Ni6TiZn (Cmmm)
functional: r2SCAN+rVV10
heat of formation: -0.21 eV/atom

NaIrTe2 (P-3m1)
functional: PBEsol
softest optical mode frequency at q = 0 (negative if unstable): 111.5 cm-1

In2Ir (Fm-3m)
functional: vdW-DF-C09
average DOS within approximately ±0.2 eV of the Fermi level: 0.494 states/eV per atom
average electron speed at the Fermi level: 8.277 10⁵ m/s

CaMg6Y (P-6m2)
functional: PET-OMat-S (machine-learned potential)
softest optical mode frequency at q = 0 (negative if unstable): 71.23 cm-1

LaLuO6Y2 (P3m1), -0.5% (0001) biaxial strain
functional: PBEsol
static relative permittivity: 21.5

NiRhAl2 (Fm-3m)
functional: PET-OMat-S (machine-learned potential)
remark: without LO-TO splitting
highest Γ-point phonon frequency: 323 cm-1

At3Sc (Cmcm)
functional: PET-MAD-S 1.6+D3(BJ) (machine-learned potential)
remark: doubtful: it relaxed to a cell whose proportions differ from the given one's by over 8%
softest optical mode frequency at q = 0 (negative if unstable): 18.69 cm-1

Cd2MgSn (P4/mmm)
functional: r2SCAN
bulk modulus K: 53 GPa